Simulation summary

r2SCAN+U predicts that MnFe3P4O16 (No. 6) has a shortest P–O distance of 1.51 angstrom, a shortest Mn–O distance of 1.86 angstrom and a shortest Fe–O distance of 1.91 angstrom.

r2SCAN+U gives olivine-type MnCaSiO4 a spacing between the uppermost valence band and the next one of like spin of 0.00 eV.